| Crystal | Symmetry | System | Theory | Remark | Result |
|---|---|---|---|---|---|
| Ga3AlBP5 | R3m | - | HSE06 hybrid DFT | - | calculated band gap 1.56 eV |
| intermetallic AuPd | I4_1/amd | - | r2SCAN meta-GGA | - | mean Fermi speed 3.815 10⁵ m/s |
| Bi2O2Se | I4/mmm | - | OFR2 | - | calculated lowest direct bandgap 1.556 eV |
| SrCa3S4 | R-3m | - | r2SCAN meta-GGA | - | cell volume per atom 24.2 Å3/atom |
| lanthanum indium sulfide LaInS2 | R3m | - | SCAN0 | - | cell volume per atom 29.6 Å3/atom |
| Sc3InN4 | Pm-3m | - | OFR2 | - | cell volume per atom 11.7 Å3/atom |
| Pb2Sn2SeTe3 | R3m | -0.5% equibiaxial strain in (0001) | r2SCAN meta-GGA | - | calculated band gap 0.60 eV |
| rubidium calcium thorium oxide Rb2CaThO4 | P2/m | - | r2SCAN meta-GGA | - | ρ_calc 5.707 g/cm³; average nearest-neighbor distance 2.487 Å; cell length a 6.174 Å; lattice parameter b 3.662 Å; c 6.846 Å; conventional unit cell angle β 107.6 deg |
| Cu5Ge | P2/m | - | HSE06 hybrid DFT | - | density of states N(E) averaged over approximately EF ± 0.4 eV 0.228 states/eV per atom |
| lead tin telluride Pb4SnTe5 | Immm | - | GGA-PBEsol | - | Debye temperature from elastic wave velocities 192.6 K |
| GeSSe | I212121 | - | DFT-LDA | doubtful: it relaxed to a cell whose proportions differ from the given one's by over 8% | hole eff. mass (directional harmonic avg.) 0.410 m0; G_Hill 14.45 GPa; modulus of elasticity (Hill average) 36.19 GPa; Poisson's ratio from the Hill-averaged bulk and shear moduli 0.252; longitudinal wave speed cL in a polycrystal 3.186 km/s |
| Al3P2As | P3m1 | - | GGA-PBEsol | - | C13 43.69 GPa; C33 157.6 GPa; C44 38.34 GPa; Poisson's ratio from the Hill-averaged bulk and shear moduli 0.274; HV (empirical estimate) 6.582 GPa; longitudinal wave speed cL in a polycrystal 7.022 km/s |